DFT-PBEsol run on Al1 Ga1 O3 (R3c, rhombohedral), (11-20) facet, slab thickness = 7.3 Å finished: γ_surf = 1.8 J m⁻²
DFT-PBE run on Hf3ZrCN (Amm2), (010) surface, 15.1 Å film (remark: doubtful: it includes the strain energy of another functional's geometry) finished: γ_surf = 2.2 J m⁻²
DFT-PBEsol run on Nb1 O4 Ti1 (Cmmm, orthorhombic), (010) facet, slab thickness = 6.8 Å finished: γ_surf = 0.6 J m⁻²
SCAN run on L12 AuCu3, (111) facet, slab thickness = 8.6 Å (remark: doubtful: it includes the strain energy of another functional's geometry) finished: γ_surf = 1.3 J m⁻²
MACE-MPA-0 (machine-learned potential) run on C1 Ge1 Si2 (Pmn21, orthorhombic), (100) facet, slab thickness = 10.1 Å finished: γ_surf = 1.0 J m⁻²
DFT-PBEsol run on Ge1 Mg1 N2 (P3m1, trigonal), (11-20) facet, slab thickness = 12.8 Å finished: γ_surf = 1.1 J m⁻²
DFT-PBEsol run on breithauptite (NiSb) (P63/mmc), (11-20) surface, 7.8 Å film finished: γ_surf = 1.1 J m⁻²
SevenNet-0 (machine-learned potential) run on Nb1 Ti3 (I4/mmm, tetragonal), (100) facet, slab thickness = 8.0 Å finished: γ_surf = 1.8 J m⁻²
DFT (LDA) run on rutile WO2 (P42/mnm, tetragonal), (001) facet, slab thickness = 8.0 Å (remark: doubtful: it includes the strain energy of another functional's geometry) finished: γ_surf = 2.2 J m⁻²
PBE+D3 run on Ga3AlAs2Sb2 (P3m1), (11-20) surface, 10.5 Å film (remark: doubtful: it includes the strain energy of another functional's geometry) finished: γ_surf = 0.6 J m⁻²
vdW-DF-cx run on L12 NbCo3 (Pm-3m), (111) surface, 12.4 Å film (remark: doubtful: it includes the strain energy of another functional's geometry) finished: γ_surf = 3.3 J m⁻²
DFT-PBEsol run on Co2 Si2 Ta1 Ti1 (Pmn21, orthorhombic), (100) facet, slab thickness = 5.5 Å finished: γ_surf = 3.1 J m⁻²
WC run on Pt1 Sn4 (Ccce, orthorhombic), (110) facet, slab thickness = 11.2 Å (remark: doubtful: it includes the strain energy of another functional's geometry) finished: γ_surf = 0.7 J m⁻²
DFT-PBEsol run on rutile-type ZrO2, (001) facet, slab thickness = 6.5 Å finished: γ_surf = 1.5 J m⁻²; vs experimental value: ZrO2 (monoclinic, P21/c): mean surface energy = 3.4 J/m² (surface enthalpy, anhydrous surface, averaged over facets, calorimetry on nanoparticles)
DFT-PBEsol run on NaPF6 (Fm-3m), (001) surface, 7.8 Å film finished: γ_surf = 0.1 J m⁻²
DFT-r2SCAN run on Hf1 N1 Zr1 (Cmmm, orthorhombic), (100) facet, slab thickness = 15.0 Å finished: γ_surf = 2.3 J m⁻²
PET-MAD-S 1.6 (machine-learned potential) run on C3 Nb2 Ta1 (Immm, orthorhombic), (001) facet, slab thickness = 4.8 Å finished: γ_surf = 3.5 J m⁻²
SevenNet-0 (machine-learned potential) run on Ag1 Al2 Cu1 (P-6m2, hexagonal), (11-20) facet, slab thickness = 8.5 Å finished: γ_surf = 0.8 J m⁻²
PET-MAD-S 1.6 (machine-learned potential) run on LiMg2 (R32), (10-10) surface, 6.3 Å film finished: γ_surf = 0.7 J m⁻²
PET-OMat-S (machine-learned potential) run on Cd1 In3 (P63/mmc, hexagonal), (0001) facet, slab thickness = 10.8 Å finished: γ_surf = 0.2 J m⁻²
DFT-PBEsol run on Cu3Au-type TiZn3, (111) facet, slab thickness = 4.5 Å finished: γ_surf = 1.4 J m⁻²
SevenNet-l3i5 (machine-learned potential) run on As2 Mo1 Nb1 (P-6m2, hexagonal), (11-20) facet, slab thickness = 4.8 Å finished: γ_surf = 0.9 J m⁻²
DFT-PBEsol run on In2GaN3 (Cmc21), (100) surface, 15.6 Å film (remark: doubtful: it includes the strain energy of another functional's geometry) finished: γ_surf = 1.5 J m⁻²
DFT-PBE run on orthorhombic WP2, (010) facet, slab thickness = 5.6 Å finished: γ_surf = 1.4 J m⁻²